First-principles data

compound; space group; system; method; remark; result
rhombohedral TiVN₂; R3̄m; under biaxial strain of -1.5% in the (0001) plane; PBEsol+DMFT; -; "largest lasting moment of a d shell in the paramagnet 0.626 μB; largest instantaneous moment of a d shell 1.881 μB; mass enhancement of the quasiparticles 1.645"
tetragonal RhCo₃Ni₂Al₆; I4/mmm; -; PBEsol+SOC; -; magnetic moment 0.06 μB/atom
PbCd2ZnSe4; P1; -; PBEsol; doubtful; electron effective mass 0.23 m_e
Sc3In2Ga2N7; R3m; -; HSE06; -; theoretical band gap 2.86 eV
chloranil (C₆Cl₄O₂); -; under biaxial strain of +1.5% in the (001) plane; r2SCAN+D3(BJ); doubtful; electron effective mass 3.98 m_e
trigonal ScInPbCl₆; P312; uniaxial [0001] strain of +1.5%, laterally clamped; MACE-MPA-0 (machine-learned potential); -; "energy relative to the unstrained cell 0.297 meV/atom; uniaxial stress, positive in tension 0.182 GPa"
orthorhombic Co₂InAg₃Cu₄; Amm2; -; WC; doubtful: it includes the strain energy of another functional's geometry; formation energy 0.17 eV/atom
hexagonal In₃AuAl₃Ge₂; P6̄2m; -; LDA; doubtful; density of states within about 0.2 eV of the Fermi level 0.375 states/eV per atom
trigonal Ni₇Al₂; P3̄m1; -; PBEsol+DMFT; -; "largest lasting moment of a d shell in the paramagnet 0.190 μB; largest instantaneous moment of a d shell 1.020 μB; mass enhancement of the quasiparticles 1.679"
triclinic ordered Hf₂.₅Zr₀.₅Se₄; P1; uniaxial strain ε = -1% along [001]; r2SCAN; -; "density of states within about 0.4 eV of the Fermi level 0.435 states/eV per atom; energy relative to the unstrained cell 0.711 meV/atom; uniaxial stress, positive in tension -1.085 GPa"
orthorhombic FeCo₂Ni₂Pt; Amm2; Amm2-ordered, unlike-pair fraction 50%; OFR2; doubtful: it includes the strain energy of another functional's geometry; formation energy -0.06 eV/atom
orthorhombic V₂Sn; Cmcm; -; PBEsol; -; density of states within about 0.2 eV of the Fermi level 0.892 states/eV per atom
Pd6In2BiSb; P-6m2; -; optPBE-vdW; -; theoretical band gap 0.00 eV
monoclinic ordered Hf₀.₂₅Zr₀.₇₅O₂; C2/m; fixed HfTi₃O₈ cell; r2SCAN; doubtful: a control may not isolate what it is meant to, or may not be quite as described; theoretical smallest direct gap 4.783 eV
orthorhombic Sc₂Ir₂Zn; Immm; -; PET-OMat-S (machine-learned potential); -; bulk modulus 138 GPa
monoclinic C₁₄H₁₄Cl₂N₂O₄Pt; C2/c; 6 GPa; TASK; -; theoretical band gap 2.59 eV
tetragonal VNbO₅; P4/nmm; uniaxial strain ε = -0.75% along [100]; rev-vdW-DF2; doubtful; electron effective mass 1.52 m_e
Ti2NbNi3; Amm2; -; PET-OMat-S (machine-learned potential); -; "shear modulus (Hill average) 35.75 GPa; Young's modulus (Hill average) 99.35 GPa; Poisson's ratio (Hill average) 0.390; longitudinal speed of sound in a polycrystal 5.223 km/s; transverse speed of sound in a polycrystal 2.222 km/s; elastic Debye temperature 310.7 K"
rhombohedral CsBiS₂; R3m; -; HSE06; -; bulk modulus 39 GPa
monoclinic BaMg₂Si₂O₇; C2/c; uniaxial strain ε = +2% along [100]; PET-OMAD-S (machine-learned potential); -; "energy relative to the unstrained cell 0.992 meV/atom; uniaxial stress, positive in tension 1.151 GPa"
CdHgZn3Se5; Imm2; +2% biaxial strain in the (001) plane; PBEsol; -; electron effective mass 0.04 m_e
cubic HfFe₄Pt; F4̄3m; ++−− spin pattern; LDA; -; "density of states within about 0.2 eV of the Fermi level 1.862 states/eV per atom; largest spin moment on one atom 1.380 μB; energy relative to the parallel start 163.5 meV per Fe atom"
trigonal Li₂Ti₇Nb₆O₃₀; P3; uniaxial strain ε = -1.5% along [11̄00]; PBEsol; -; volume 11.7 Å³/atom
rhombohedral RuCo₃GeSi₃; R3; under biaxial strain of -2% in the (0001) plane; PBEsol; -; magnetic moment 0.11 μB/atom